Relaxed structures from a DFT study of N on O's site near the interface of Al2O3 on Al0.25Ga0.75N(0001)

They can include metastable forms and reference structures, such as a clean host or a free molecule. Learned potentials proposed many of the starting structures, and made any amorphous part.

A periodic cell (Al71Ga56H4N76O78, charge +3), relaxed in r2SCAN:
285
Lattice="11.4785 0 0 -0.4415 11.47 0 -0.3357 -0.4538 23.5157" pbc="T T T"
N 3.475 0.856 0.013
N 5.551 3.155 0.036
N 0.761 10.054 0.046
N 2.503 3.973 0.139
N 10.927 4.769 0.145
N 7.814 5.47 0.069
N 0.332 1.659 0.199
N 8.698 2.383 0.174
N 4.682 6.266 0.175
N 6.885 8.57 0.186
N 6.512 0.144 0.321
N 1.707 7.055 0.283
N 10.001 7.832 0.321
N 3.923 9.308 0.262
N 9.085 10.891 0.307
Al 5.153 1.434 0.737
Ga 2.158 2.149 0.73
Ga 7.322 3.697 0.708
Ga 10.454 2.978 0.773
Ga 4.298 4.449 0.77
Ga 1.2 5.233 0.829
Ga 9.542 5.982 0.823
Ga 6.502 6.743 0.779
Al 3.462 7.546 0.844
Ga 2.537 10.599 0.764
Ga 10.923 11.317 0.797
Al 8.26 0.696 0.886
Ga 0.321 8.319 0.853
Ga 8.629 9.073 0.906
Al 5.64 9.819 0.871
N 5.151 1.376 2.675
N 2.132 2.148 2.701
N 10.496 2.951 2.717
N 7.376 3.709 2.694
N 4.295 4.473 2.725
N 6.499 6.777 2.733
N 3.378 7.537 2.731
N 2.526 10.648 2.718
N 10.926 11.351 2.74
N 8.224 0.662 2.761
N 1.219 5.285 2.772
N 9.591 5.997 2.768
N 0.37 8.285 2.79
N 8.702 9.072 2.817
N 5.639 9.873 2.752
Al 6.485 0.165 3.338
Al 3.423 0.912 3.335
Ga 5.617 3.176 3.323
Ga 2.529 3.954 3.346
Ga 3.847 9.342 3.343
Ga 0.347 1.675 3.356
Ga 8.717 2.454 3.357
Ga 10.93 4.728 3.389
Ga 7.811 5.486 3.362
Ga 4.731 6.264 3.356
Al 1.663 7.028 3.379
Ga 10.048 7.79 3.388
Ga 6.931 8.559 3.406
Ga 0.784 10.094 3.392
Ga 9.146 10.871 3.393
N 6.511 0.166 5.236
N 3.391 0.884 5.252
N 0.301 1.708 5.316
N 8.774 2.464 5.313
N 5.634 3.206 5.28
N 2.53 3.964 5.3
N 10.915 4.694 5.348
N 7.803 5.533 5.314
N 4.78 6.301 5.314
N 1.65 7.024 5.278
N 10.024 7.825 5.34
N 3.823 9.37 5.296
N 0.81 10.111 5.34
N 9.163 10.823 5.345
N 6.979 8.546 5.358
Ga 8.277 0.668 5.909
Ga 5.166 1.418 5.882
Ga 2.086 2.181 5.939
Al 10.495 2.947 5.948
Ga 7.409 3.723 5.91
Ga 4.305 4.494 5.888
Ga 1.209 5.246 5.949
Ga 9.597 6.016 5.924
Al 6.518 6.791 5.903
Ga 3.412 7.568 5.913
Ga 0.336 8.314 5.937
Al 8.725 9.073 5.93
Ga 5.62 9.854 5.893
Al 2.537 10.619 5.911
Ga 11.378 -0.095 5.952
N 5.166 1.441 7.832
N 4.261 4.484 7.837
N 6.526 6.791 7.794
N 8.751 9.089 7.838
N 5.579 9.864 7.843
N 2.56 10.601 7.815
N -0.058 -0.058 7.918
N 8.291 0.699 7.868
N 2.057 2.227 7.93
N 10.5 2.901 7.868
N 7.447 3.697 7.868
N 1.244 5.223 7.933
N 9.621 6.009 7.875
N 3.419 7.611 7.876
N 0.347 8.308 7.896
Ga 5.639 3.229 8.406
Ga 4.75 6.288 8.393
Ga 6.948 8.603 8.406
Al 3.852 9.373 8.441
Ga 6.51 0.181 8.455
Ga 3.405 0.917 8.468
Al 0.33 1.682 8.527
Al 8.75 2.437 8.451
Al 2.559 3.974 8.476
Ga 10.91 4.715 8.51
Ga 7.843 5.521 8.457
Ga 1.667 7.039 8.514
Ga 10.063 7.787 8.506
Ga 0.806 10.09 8.519
Ga 9.194 10.887 8.481
N 8.781 2.449 10.343
N 4.754 6.269 10.325
N 3.856 9.418 10.343
N 6.478 0.192 10.409
N 3.402 0.892 10.446
N 5.634 3.271 10.35
N 2.634 3.996 10.412
N 7.823 5.552 10.421
N 6.917 8.678 10.351
N 9.223 10.889 10.444
N 0.317 1.675 10.502
N 10.878 4.697 10.501
N 1.684 7.022 10.526
N 10.075 7.77 10.481
N 0.857 10.048 10.504
Ga 7.436 3.721 10.889
Al 4.393 4.537 10.93
Ga 6.486 6.857 10.923
Ga 3.495 7.61 10.921
Ga 8.717 9.109 10.906
Al 5.598 9.915 10.933
Ga 5.171 1.505 10.952
Ga 2.117 2.213 10.985
Al 10.452 2.921 11.029
Ga 1.214 5.204 10.966
Ga 8.272 0.676 11.064
Al 2.566 10.611 11.065
Ga -0.048 -0.187 11.155
Ga 9.548 6.016 11.17
Ga 0.356 8.27 11.16
H 8.202 0.634 12.596
O 4.742 4.69 12.709
O 6.491 7.296 12.729
O 3.879 7.529 12.747
O 5.359 9.957 12.689
O 4.901 1.984 12.808
O 7.456 3.489 12.751
O 8.89 8.999 12.762
O 10.452 2.963 12.858
O 1.046 5.016 12.854
O 2.606 10.838 12.859
O 2.003 2.399 12.957
O 9.037 6.176 13.048
O -0.201 10.667 13.04
O 0.229 7.95 13.165
Al 8.03 7.653 13.512
Al 0.612 3.395 13.552
Al 5.832 3.385 13.602
Al 4.013 6.017 13.619
Al 5.275 8.396 13.643
Al 10.373 9.186 13.738
Al 4.227 10.877 13.746
Al 8.831 2.982 13.838
Al 3.492 2.169 13.897
Al 0.95 6.445 13.938
Al 1.685 -0.247 14.147
O 8.834 1.335 14.567
O 2.578 6.201 14.682
O 5.697 0.419 14.775
Al 9.379 5.939 14.827
O 6.839 8.533 14.768
O 4.122 9.381 14.779
O 3.28 0.709 14.9
O 4.366 3.413 14.871
O 5.041 6.585 14.943
O 0.541 0.826 15.031
O 6.993 2.969 15.035
O -0.261 5.891 15.041
O 9.332 7.784 15.003
O 9.41 4.107 15.114
O 9.609 10.205 15.078
Al 10.262 0.471 15.194
O 0.686 3.367 15.299
Al 7.215 1.055 15.385
O 1.387 10.005 15.545
O 7.575 5.821 15.589
Al 8.097 9.451 15.774
Al 10.971 4.495 16.136
Al 6.506 7.202 16.055
Al 3.096 9.686 16.13
Al 3.732 6.496 16.231
Al 4.65 0.851 16.309
Al 7.473 4.157 16.3
O 7.402 10.982 16.336
Al 0.589 1.939 16.556
Al 4.389 3.769 16.628
N 2.552 7.91 16.623
O 10.36 1.283 16.736
O 1.309 7.687 16.793
O 6.282 1.365 16.961
O 9.818 5.811 17.042
O 7.793 8.174 17.043
Al 0.532 9.413 16.963
O 3.824 2.215 17.162
O 3.33 5.075 17.214
O 5.133 7.347 17.195
Al 9.423 7.518 17.232
O 3.836 10.815 17.23
O 5.948 4.34 17.294
O 10.434 8.957 17.436
O -0.182 3.434 17.532
O 8.569 3.699 17.644
Al 7.223 0.231 17.863
Al 9.632 2.331 17.944
O 1.47 1.268 17.98
O 1.518 9.804 18.372
O 8.493 1.105 18.616
Al 9.057 5.168 18.664
Al 3.283 2.207 18.858
Al 4.999 7.511 18.935
O 5.827 10.707 18.976
O 9.63 7.219 19.073
O 3.666 8.691 19.134
Al 4.023 10.55 19.143
Al 1.478 -0.07 19.175
O 2.086 3.567 19.151
Al 5.843 4.507 19.155
Al 2.862 5.196 19.226
Al 0.268 3.373 19.346
O 1.585 6.521 19.259
Al 10.109 9.198 19.296
O 8.553 10.092 19.277
O -0.68 10.899 19.286
O 4.57 5.861 19.387
O 3.345 0.497 19.489
O 10.561 2.057 19.465
O 4.77 3.122 19.546
O 10.635 4.856 19.508
Al 1.914 8.323 19.543
Al 9.801 0.403 19.607
O 7.506 5.075 19.592
Al 6.975 9.634 19.747
Al -0.227 6.571 19.792
O 6.422 8.02 19.76
O 0.13 8.414 19.989
O 1.576 -0.383 21.049
O 3.963 10.475 21.142
O 6.69 1.966 21.229
O 0.522 3.513 21.213
O 2.954 5.023 21.167
O 9.251 0.532 21.315
O 2.056 8.528 21.343
O 3.362 2.18 21.426
O 5.753 4.638 21.39
Al 5.197 2.803 21.465
O 8.913 3.75 21.48
O 10.775 6.26 21.511
O 9.908 9.16 21.482
O 7.117 9.68 21.509
Al 3.178 0.343 21.559
Al 7.55 5.014 21.564
O 7.945 6.819 21.595
O 4.78 7.535 21.571
Al 0.495 9.484 21.651
Al 8.297 2.028 21.807
Al 2.203 3.531 21.789
Al 10.57 4.428 21.773
Al 4.41 5.783 21.812
Al 6.564 7.973 21.764
Al 3.659 8.901 21.928
Al 9.551 7.427 22.019
Al 8.657 10.381 22.009
H -0.015 1.189 22.692
H 6.209 -0.331 22.812
H 1.341 6.609 22.779

A periodic cell (Al71Ga56H4N76O78, charge +1), relaxed in r2SCAN:
285
Lattice="11.4785 0 0 -0.4415 11.47 0 -0.3357 -0.4538 23.5157" pbc="T T T"
N 3.469 0.86 0.015
N 5.549 3.154 0.04
N 0.767 10.056 0.046
N 2.501 3.974 0.134
N 10.922 4.769 0.133
N 7.812 5.473 0.072
N 0.33 1.659 0.2
N 8.696 2.381 0.172
N 4.681 6.267 0.166
N 6.886 8.576 0.186
N 3.915 9.306 0.245
N 6.509 0.145 0.321
N 1.704 7.056 0.281
N 10.001 7.828 0.337
N 9.082 10.896 0.323
Al 5.147 1.436 0.732
Ga 2.159 2.152 0.726
Ga 7.319 3.699 0.701
Ga 10.453 2.981 0.765
Ga 4.297 4.451 0.761
Ga 1.196 5.232 0.816
Ga 9.542 5.98 0.821
Ga 6.499 6.745 0.771
Al 3.461 7.548 0.833
Ga 2.536 10.599 0.754
Ga 10.927 11.315 0.796
Al 8.257 0.698 0.888
Ga 0.323 8.325 0.852
Ga 8.629 9.074 0.91
Al 5.631 9.819 0.857
N 5.151 1.38 2.677
N 2.133 2.153 2.703
N 10.498 2.955 2.715
N 7.378 3.713 2.695
N 4.296 4.478 2.724
N 6.499 6.784 2.732
N 3.378 7.543 2.726
N 5.637 9.878 2.747
N 2.528 10.653 2.718
N 10.928 11.356 2.744
N 8.222 0.668 2.766
N 1.219 5.29 2.767
N 9.592 5.999 2.771
N 0.371 8.291 2.794
N 8.702 9.077 2.825
Al 6.484 0.17 3.338
Al 3.422 0.918 3.334
Ga 5.617 3.183 3.32
Ga 2.53 3.962 3.342
Ga 3.846 9.348 3.341
Ga 0.348 1.682 3.356
Ga 8.718 2.462 3.356
Ga 10.931 4.733 3.387
Ga 7.811 5.492 3.359
Ga 4.73 6.271 3.351
Al 1.664 7.033 3.374
Ga 10.049 7.794 3.387
Ga 6.929 8.565 3.404
Ga 0.786 10.101 3.393
Ga 9.147 10.877 3.394
N 6.515 0.172 5.24
N 3.393 0.891 5.256
N 0.305 1.716 5.32
N 8.781 2.47 5.318
N 5.638 3.212 5.282
N 2.534 3.972 5.3
N 10.92 4.701 5.35
N 7.808 5.54 5.316
N 4.784 6.309 5.313
N 1.654 7.032 5.275
N 10.028 7.832 5.342
N 3.827 9.38 5.298
N 0.815 10.12 5.344
N 6.982 8.554 5.36
N 9.168 10.831 5.351
Ga 8.283 0.675 5.917
Ga 5.169 1.425 5.887
Ga 2.09 2.191 5.945
Ga 7.414 3.728 5.91
Ga 4.309 4.501 5.888
Ga 9.603 6.021 5.928
Al 6.523 6.797 5.902
Ga 3.417 7.575 5.913
Ga 0.341 8.323 5.939
Al 8.731 9.079 5.933
Ga 5.623 9.86 5.9
Al 2.54 10.627 5.919
Ga 11.385 -0.087 5.962
Al 10.502 2.955 5.954
Ga 1.215 5.254 5.951
N 5.169 1.448 7.839
N 4.269 4.494 7.838
N 6.535 6.799 7.793
N 8.761 9.097 7.841
N 2.565 10.612 7.826
N -0.05 -0.047 7.929
N 8.298 0.709 7.88
N 2.061 2.241 7.936
N 10.51 2.913 7.874
N 7.456 3.703 7.869
N 1.254 5.239 7.931
N 9.632 6.016 7.881
N 3.427 7.625 7.874
N 0.353 8.323 7.897
N 5.586 9.873 7.852
Ga 5.645 3.239 8.411
Ga 4.756 6.301 8.397
Ga 6.96 8.61 8.412
Ga 6.513 0.193 8.468
Ga 3.405 0.932 8.486
Al 0.337 1.693 8.547
Al 8.762 2.449 8.462
Al 2.565 3.991 8.49
Ga 10.929 4.728 8.528
Ga 7.851 5.527 8.46
Ga 1.674 7.056 8.523
Ga 10.075 7.796 8.519
Al 3.856 9.383 8.454
Ga 0.811 10.098 8.544
Ga 9.204 10.893 8.497
N 5.646 3.278 10.349
N 4.767 6.284 10.324
N 6.483 0.204 10.425
N 8.802 2.466 10.354
N 2.648 4.021 10.415
N 7.833 5.554 10.419
N 6.936 8.682 10.354
N 3.864 9.43 10.356
N 3.395 0.915 10.461
N 0.321 1.689 10.519
N 10.908 4.715 10.515
N 1.695 7.055 10.509
N 10.091 7.777 10.49
N 0.864 10.058 10.528
N 9.234 10.892 10.46
Ga 7.445 3.727 10.903
Al 4.41 4.551 10.936
Ga 6.5 6.86 10.934
Ga 3.5 7.615 10.945
Ga 8.734 9.108 10.931
Al 5.613 9.914 10.937
Ga 5.166 1.521 10.971
Ga 2.112 2.252 11.025
Ga 1.246 5.254 11.021
Ga 8.286 0.687 11.066
Al 10.475 2.948 11.059
Al 2.572 10.629 11.089
Ga -0.036 -0.177 11.196
Ga 9.562 6.02 11.175
Ga 0.37 8.271 11.219
H 8.234 0.66 12.598
O 4.808 4.707 12.698
O 6.508 7.293 12.734
O 5.394 9.917 12.684
O 4.872 2.019 12.811
O 7.459 3.457 12.759
O 3.861 7.485 12.764
O 8.92 8.973 12.782
O 10.461 3.045 12.884
O 1.154 5.162 12.872
O 2.636 10.866 12.88
O 1.974 2.514 12.966
O 8.989 6.145 13.022
O -0.198 10.691 13.067
O 0.237 7.982 13.186
Al 8.046 7.641 13.537
Al 5.828 3.386 13.613
Al 0.616 3.602 13.602
Al 4.03 5.971 13.658
Al 5.272 8.338 13.67
Al 4.262 10.834 13.727
Al 8.836 2.93 13.83
Al 10.399 9.19 13.77
Al 3.456 2.24 13.905
Al 1.707 -0.214 14.225
Al 1.017 6.584 14.211
O 8.802 1.299 14.583
O 2.659 6.012 14.739
O 5.652 0.424 14.766
O -0.322 5.609 14.819
Al 9.367 5.844 14.768
O 6.876 8.532 14.769
O 4.174 9.373 14.757
O 3.212 0.825 14.924
O 4.358 3.479 14.864
O 5.041 6.68 14.942
O 6.939 2.941 15.049
O 9.418 7.68 15.019
O 0.489 0.789 15.081
O 9.535 10.173 15.087
Al 10.227 0.435 15.245
O 9.296 4.023 15.167
O 0.687 3.317 15.339
Al 7.157 1.069 15.401
O 7.563 5.818 15.578
O 1.482 10.079 15.563
Al 8.023 9.497 15.807
O 1.064 7.556 15.903
Al 10.936 4.431 16.141
Al 6.491 7.197 16.064
Al 3.127 9.537 16.112
Al 4.567 0.83 16.301
Al 7.497 4.143 16.283
Al 3.609 6.578 16.259
O 7.347 11.01 16.368
Al 0.566 1.9 16.574
Al 4.379 3.801 16.629
N 2.374 7.892 16.687
O 10.312 1.273 16.776
Al 0.779 9.067 16.861
O 6.21 1.361 16.971
O 9.882 5.767 16.971
Al 9.512 7.501 17.034
O 7.844 8.17 17.021
O 3.803 2.241 17.156
O 5.118 7.382 17.209
O 3.83 10.754 17.202
O 5.956 4.347 17.287
O 3.343 5.098 17.27
O 10.587 8.877 17.369
O -0.213 3.403 17.556
O 8.553 3.724 17.679
Al 7.164 0.264 17.891
O 1.472 1.293 18.017
Al 9.603 2.345 17.98
O 1.497 9.768 18.393
O 8.455 1.106 18.648
Al 9.064 5.242 18.652
Al 3.247 2.198 18.84
Al 4.994 7.513 18.949
O 9.631 7.147 18.972
O 5.824 10.687 18.992
Al 1.471 -0.114 19.133
Al 5.843 4.509 19.139
Al 10.166 9.203 19.123
Al 4.006 10.524 19.12
O 2.074 3.569 19.169
Al 2.853 5.202 19.186
O 3.69 8.693 19.2
O 8.582 10.051 19.234
O 1.549 6.495 19.254
O -0.69 10.904 19.263
Al 0.257 3.351 19.354
O 4.574 5.864 19.422
O 3.353 0.484 19.473
O 10.532 2.047 19.495
O 4.767 3.122 19.544
O 10.616 4.832 19.535
Al 1.907 8.304 19.473
Al 9.791 0.385 19.602
O 7.499 5.091 19.6
Al 7.003 9.612 19.725
Al -0.245 6.564 19.775
O 6.433 8.005 19.764
O 0.084 8.396 19.973
O 1.561 -0.388 21.037
O 6.679 1.947 21.233
O 0.512 3.493 21.225
O 2.945 5.025 21.168
O 3.954 10.485 21.166
O 9.241 0.513 21.314
O 2.027 8.511 21.311
O 3.356 2.173 21.423
Al 5.189 2.798 21.443
O 5.754 4.626 21.405
Al 3.164 0.334 21.543
O 8.897 3.74 21.487
O 10.761 6.261 21.507
O 7.145 9.671 21.493
Al 7.547 5.017 21.552
O 7.954 6.822 21.605
O 4.785 7.537 21.582
O 9.937 9.163 21.564
Al 0.466 9.47 21.622
Al 10.558 4.427 21.744
Al 8.29 2.016 21.8
Al 2.2 3.531 21.775
Al 4.41 5.782 21.787
Al 6.568 7.976 21.755
Al 3.633 8.893 21.892
Al 9.559 7.436 22.032
Al 8.675 10.369 22.023
H -0.01 1.188 22.694
H 6.201 -0.326 22.811
H 1.337 6.617 22.775

A periodic cell (Al71Ga56H4N76O78, charge +3), relaxed in r2SCAN:
285
Lattice="11.4785 0 0 -0.4415 11.47 0 -0.3357 -0.4538 23.5157" pbc="T T T"
N 3.469 0.863 0.018
N 5.55 3.158 0.041
N 0.762 10.06 0.045
N 2.501 3.976 0.135
N 10.925 4.774 0.131
N 7.815 5.474 0.07
N 0.328 1.664 0.197
N 8.694 2.388 0.174
N 4.684 6.268 0.168
N 6.887 8.574 0.186
N 3.919 9.313 0.25
N 6.509 0.149 0.32
N 1.707 7.059 0.278
N 10.002 7.834 0.323
N 9.084 10.897 0.308
Al 5.147 1.436 0.732
Ga 2.156 2.152 0.724
Ga 7.317 3.704 0.7
Ga 10.451 2.986 0.762
Ga 4.295 4.458 0.759
Ga 1.197 5.239 0.815
Ga 9.543 5.989 0.814
Ga 6.501 6.749 0.77
Al 3.464 7.553 0.83
Ga 0.322 8.326 0.845
Ga 2.536 10.601 0.752
Ga 10.922 11.319 0.791
Al 8.256 0.699 0.881
Ga 8.629 9.079 0.899
Al 5.635 9.822 0.858
N 5.15 1.376 2.676
N 2.13 2.149 2.699
N 10.495 2.953 2.712
N 7.375 3.71 2.692
N 4.295 4.475 2.719
N 6.502 6.778 2.729
N 3.381 7.537 2.723
N 5.639 9.872 2.746
N 2.527 10.648 2.714
N 10.927 11.353 2.738
N 8.224 0.663 2.759
N 1.22 5.287 2.763
N 9.594 5.999 2.764
N 0.372 8.288 2.787
N 8.704 9.073 2.815
Al 6.485 0.163 3.336
Al 3.422 0.91 3.333
Ga 5.615 3.172 3.32
Ga 2.528 3.951 3.341
Ga 3.849 9.342 3.339
Ga 0.348 1.675 3.356
Ga 8.718 2.452 3.356
Ga 10.934 4.727 3.387
Ga 7.815 5.485 3.359
Ga 4.733 6.265 3.35
Al 1.667 7.028 3.374
Ga 10.053 7.792 3.385
Ga 6.934 8.56 3.402
Ga 0.788 10.096 3.39
Ga 9.149 10.872 3.391
N 6.512 0.165 5.234
N 3.391 0.884 5.25
N 0.302 1.707 5.314
N 8.775 2.462 5.311
N 5.635 3.204 5.275
N 2.531 3.964 5.294
N 10.918 4.693 5.344
N 7.807 5.531 5.309
N 4.782 6.3 5.308
N 1.652 7.023 5.273
N 10.027 7.824 5.336
N 3.825 9.37 5.292
N 0.812 10.111 5.337
N 9.165 10.823 5.343
N 6.981 8.546 5.353
Ga 8.277 0.667 5.914
Ga 5.165 1.417 5.885
Ga 2.086 2.181 5.943
Ga 7.409 3.723 5.911
Ga 4.305 4.496 5.888
Ga 9.599 6.017 5.927
Al 6.519 6.793 5.902
Ga 3.413 7.569 5.914
Ga 0.338 8.315 5.94
Al 8.726 9.073 5.933
Ga 5.62 9.854 5.896
Al 2.537 10.619 5.915
Ga 11.379 -0.096 5.958
Al 10.496 2.946 5.952
Ga 1.211 5.248 5.952
N 5.168 1.437 7.831
N 4.264 4.481 7.832
N 6.53 6.789 7.79
N 8.755 9.086 7.838
N 5.583 9.86 7.842
N 2.562 10.597 7.816
N -0.055 -0.061 7.919
N 8.293 0.695 7.87
N 2.058 2.224 7.928
N 10.503 2.897 7.867
N 7.45 3.694 7.864
N 1.246 5.222 7.929
N 9.624 6.007 7.873
N 3.422 7.609 7.871
N 0.351 8.307 7.894
Ga 5.641 3.225 8.409
Ga 4.753 6.285 8.397
Ga 6.953 8.599 8.414
Al 3.855 9.37 8.448
Ga 6.511 0.177 8.463
Ga 3.407 0.913 8.476
Al 0.333 1.678 8.537
Al 8.753 2.433 8.456
Al 2.562 3.971 8.481
Ga 10.912 4.711 8.516
Ga 7.846 5.518 8.462
Ga 1.671 7.037 8.521
Ga 10.069 7.784 8.515
Ga 0.809 10.086 8.532
Ga 9.199 10.882 8.492
N 8.784 2.445 10.343
N 5.637 3.267 10.346
N 4.757 6.267 10.322
N 3.859 9.414 10.346
N 6.48 0.187 10.415
N 3.402 0.89 10.448
N 2.639 3.994 10.409
N 7.824 5.547 10.42
N 6.922 8.672 10.354
N 0.318 1.67 10.507
N 10.88 4.692 10.498
N 1.687 7.02 10.52
N 10.081 7.765 10.483
N 0.861 10.043 10.511
N 9.228 10.882 10.451
Ga 7.438 3.717 10.893
Al 4.398 4.535 10.935
Ga 6.487 6.851 10.935
Ga 3.497 7.605 10.932
Ga 8.722 9.1 10.919
Al 5.601 9.907 10.945
Ga 5.171 1.504 10.962
Ga 2.117 2.212 10.997
Al 10.454 2.918 11.037
Ga 1.218 5.203 10.972
Ga 8.275 0.671 11.069
Al 2.57 10.608 11.078
Ga -0.043 -0.196 11.178
Ga 9.55 6.012 11.177
Ga 0.361 8.263 11.182
H 8.212 0.63 12.6
O 7.456 3.477 12.748
O 4.762 4.697 12.704
O 6.49 7.292 12.735
O 5.362 9.939 12.694
O 4.894 1.998 12.803
O 1.052 5.02 12.842
O 3.868 7.513 12.751
O 8.901 8.977 12.767
O 10.448 2.969 12.862
O 2.614 10.838 12.867
O 1.998 2.411 12.956
O 9.024 6.166 13.041
O -0.196 10.655 13.05
O 0.238 7.939 13.168
Al 8.027 7.646 13.527
Al 0.609 3.414 13.558
Al 5.831 3.387 13.604
Al 4.012 6.002 13.634
Al 5.264 8.374 13.666
Al 8.825 2.967 13.842
Al 10.375 9.172 13.759
Al 4.232 10.858 13.756
Al 3.486 2.18 13.9
Al 0.97 6.438 13.963
Al 1.694 -0.25 14.177
O 8.822 1.325 14.575
O 2.586 6.138 14.685
O 5.685 0.427 14.771
Al 9.383 5.913 14.811
O 6.853 8.535 14.769
O 4.137 9.381 14.788
O 3.263 0.734 14.905
O 4.365 3.432 14.863
O 5.031 6.625 14.944
O 0.525 0.811 15.046
O 6.984 2.967 15.034
O -0.277 5.823 14.984
O 9.371 7.758 15.015
O 9.377 4.085 15.131
O 9.569 10.202 15.068
Al 10.249 0.461 15.213
O 0.679 3.349 15.305
Al 7.196 1.065 15.393
O 1.413 10.012 15.55
O 7.574 5.829 15.574
Al 8.065 9.478 15.791
Al 10.968 4.486 16.138
Al 6.504 7.204 16.063
Al 3.69 6.522 16.239
Al 3.107 9.626 16.155
Al 4.626 0.843 16.306
Al 7.493 4.162 16.287
O 7.382 11.001 16.356
Al 0.581 1.93 16.562
Al 4.393 3.778 16.623
O 1.237 7.648 16.721
N 2.562 7.91 16.697
O 10.346 1.287 16.752
Al 0.583 9.32 16.945
O 6.258 1.377 16.964
O 9.835 5.805 17.015
O 7.807 8.179 17.036
O 3.816 2.224 17.15
O 3.342 5.077 17.234
O 5.147 7.347 17.208
Al 9.454 7.527 17.153
O 3.836 10.805 17.232
O 5.958 4.346 17.281
O 10.437 8.984 17.41
O -0.185 3.434 17.539
O 8.566 3.719 17.657
Al 7.2 0.258 17.878
O 1.477 1.29 17.999
Al 9.623 2.346 17.956
O 1.514 9.804 18.38
O 8.479 1.119 18.633
Al 9.062 5.212 18.656
Al 3.258 2.205 18.834
Al 4.999 7.523 18.94
O 9.636 7.201 19.029
O 5.826 10.719 18.992
Al 5.844 4.516 19.131
Al 4.02 10.552 19.143
Al 1.476 -0.077 19.166
O 2.085 3.574 19.164
Al 2.864 5.204 19.205
O 3.69 8.71 19.199
Al 10.12 9.21 19.236
Al 0.268 3.372 19.344
O 1.587 6.516 19.275
O 8.56 10.095 19.287
O -0.683 10.911 19.289
O 4.576 5.869 19.409
O 3.346 0.502 19.492
O 10.552 2.064 19.475
O 4.769 3.129 19.537
O 10.628 4.854 19.526
Al 1.917 8.324 19.513
Al 9.799 0.409 19.608
O 7.502 5.089 19.592
Al 6.978 9.641 19.747
Al -0.221 6.579 19.778
O 6.427 8.025 19.77
O 0.116 8.418 19.972
O 1.57 -0.374 21.052
O 6.678 1.958 21.242
O 0.518 3.507 21.218
O 2.954 5.025 21.171
O 3.965 10.498 21.166
O 9.25 0.539 21.32
O 2.04 8.532 21.333
O 3.366 2.185 21.434
Al 5.187 2.81 21.433
O 5.756 4.634 21.401
O 8.903 3.752 21.481
Al 7.548 5.021 21.545
O 10.777 6.271 21.506
O 9.923 9.166 21.511
O 7.123 9.685 21.513
Al 3.175 0.349 21.551
O 7.95 6.824 21.6
O 4.785 7.54 21.585
Al 0.482 9.486 21.631
Al 10.565 4.437 21.74
Al 8.293 2.031 21.799
Al 2.203 3.535 21.774
Al 4.414 5.788 21.79
Al 6.566 7.979 21.753
Al 3.65 8.906 21.901
Al 9.557 7.436 22.016
Al 8.665 10.383 22.004
H -0.016 1.194 22.69
H 6.201 -0.325 22.81
H 1.34 6.618 22.772
